First-principles data

[DFT-r2SCAN] Ti5InC4 (R3m): shear modulus = 106 GPa, Young's modulus E = 268 GPa
[DFT-HSE06] AgHgSI (P2/m): theoretical minimum direct band gap = 2.29 eV